Q: What does DFT (PBEsol) give for BaCuNiF6 in C2?
A: The a is 5.457 Å, the unit-cell parameter b is 8.957 Å, the c lattice constant is 5.536 Å, the D$_{calc}$ is 4.588 g/cc, the avg. NN distance r$_{NN}$ is 2.015 Å and the mean bond length at the Cu site for 6-fold coordination is 2.055 Å.

Q: What does r2SCAN meta-GGA give for antimony on the tellurium site (site 1 of 2) in monoclinic Zn3SSeTe in Pm (on 1 of 4 sublattice sites)?
A: The a is 7.078 Å, the unit-cell parameter b is 3.984 Å, the c lattice constant is 9.951 Å, the avg. dopant–NN distance (4 neighbors) is 2.576 Å and the relative change in volume per atom is -0.311 %.

Q: What does r2SCAN meta-GGA give for Y$_2$Rh$_2$Au in P4/mbm, No. 127?
A: The a is 7.235 Å, the c lattice constant is 3.845 Å, the D$_{calc}$ is 9.580 g/cc, the avg. NN distance r$_{NN}$ is 2.752 Å and the shortest interatomic distance d$_{min}$ is 2.696 Å.

Task: estimate the r2SCAN meta-GGA result for the point defect Ga$_{\mathrm{Ge}}$ in CaB$_2$GeO$_6$ in R$\bar{3}$, No. 148 (1 of 4 replaced).
Answer: a 4.722 Å, c lattice constant 15.72 Å, avg. dopant–NN distance (6 neighbors) 1.967 Å and relative change in volume per atom 1.117 %

Task: estimate the r2SCAN+rVV10 result for the point defect Br$_{\mathrm{Se}}$ (site 6 of 6) in HfZrPtSe$_6$ in P3m1, No. 156 (1 of 24 replaced).
Answer: a 3.746 Å, c lattice constant 17.89 Å, avg. dopant–NN distance (3 neighbors) 2.645 Å and relative change in volume per atom 0.154 %

Task: estimate the DFT (PBEsol) result for a (10-10) film of Sc2FeCo3 (about 8 Å thick (on the ordered crystal's own axes)).
Answer: a 4.861 Å, unit-cell parameter b 7.727 Å, avg. NN distance r$_{NN}$ 2.464 Å and geometric thickness (center to center of the outermost atoms) 7.114 Å

Q: What does DFT (PBEsol) give for BaNi$_2$P$_2$O$_8$ in R$\bar{3}$, No. 148 (remark: not the ground state)?
A: The a is 4.772 Å and the c lattice constant is 23.22 Å.
As measured, it has a = 4.81, c = 23.22 Å (4.2 K).

Q: What does r2SCAN meta-GGA give for In$_3$Al$_3$B$_2$N$_8$ in Cmm2, No. 35?
A: The a is 6.231 Å, the unit-cell parameter b is 6.267 Å and the c lattice constant is 8.830 Å.

Q: What does r2SCAN meta-GGA give for ordered Hf$_{0.5}$Zr$_{0.5}$W$_2$ in F$\bar{4}$3m, No. 216?
A: The a is 7.608 Å, the D$_{calc}$ is 15.16 g/cc, the avg. NN distance r$_{NN}$ is 2.844 Å and the mean bond length at the W site for 6-fold coordination is 2.690 Å.

Q: What does r2SCAN meta-GGA give for YPt$_2$Cu in P4/mmm, No. 123?
A: The a is 4.128 Å and the c lattice constant is 3.918 Å.

Q: What does r2SCAN meta-GGA give for the point defect Si$_{\mathrm{C}}$ in Mo$_2$BC (molybdenum boron carbide) in Cmcm, No. 63 (1 of 8 replaced)?
A: The a is 3.145 Å, the unit-cell parameter b is 17.54 Å, the c lattice constant is 3.098 Å, the avg. dopant–NN distance (6 neighbors) is 2.376 Å and the relative change in volume per atom is 3.357 %.

Task: estimate the DFT (PBEsol) result for Co$_4$Pt$_5$Ni$_4$ in P$\bar{1}$, No. 2.
Answer: a 3.655 Å, unit-cell parameter b 6.888 Å and c lattice constant 6.889 Å